{"compound": "amorphous Al2O3 with 7.2 F atoms/nm²", "system": "C atom (bonded to 3 H and C; C-C 1.54 Å; one of 2 alike) of intact adsorbed AlEt3, surface concentration Γ = 0.90 nm⁻²", "method": "r²SCAN ΔSCF on r²SCAN+rVV10 geometries", "remark": "its lab check passed, but had no case like this; one small patch, and a learned potential made the glass; the surface is metastable, as it has a lower form; partly dissociated, with a bond stretched by over 18%; a bond of the surface opens", "C 1s XPS peak position on a binding-energy scale zeroed at the adsorbate-free surface's vacuum level and calibrated with one measured line [eV]": 290.35}
{"compound": "gas-phase dissociative ionization e⁻ + Ru(Me-amd)2 → Ru(Me-amd) + Me-amd⁺ (rearranged) + 2 e⁻", "system": "Me-amd: N,N'-dimethylacetamidinato", "method": "r²SCAN-D4//ωB97X-D3(BJ)", "remark": "not checked against measurements; a ground state's spin is unsure", "thermodynamic threshold energy at 0 K [eV]": 12.76}
{"compound": "polar o-ZrO2 with 6.25% of the cations replaced by Ti", "system": "(111) film with ε_xx = ε_yy = 0% in the film plane, one Zr30Ti2O64 SQS supercell, all polar units switched together via the tetragonal phase", "method": "HSE06 on r²SCAN+rVV10 geometries", "remark": "not checked against measurements", "polarization switching barrier [meV per formula unit]": 34.4}
{"compound": "single Pb atom on free-standing monolayer 1H-WS2 with a V_WS6 vacancy complex (one W and its six S neighbours missing)", "method": "r²SCAN+rVV10", "remark": "this method missed its lab check; the empty opening is metastable", "maximum binding energy over all sites, relative to the free atom (positive = bound) [eV]": 7.05, "energy relative to bulk Pb at its deepest site [eV]": -3.95, "most favorable site energy, adatom on the perfect sheet as reference [eV]": -6.10}